Computed values

Calculations on monoclinic InSbSe<sub>4</sub> (P2/m) with vdW-DF3-opt2 yield a mean atomic volume of 24.8 Å3/atom.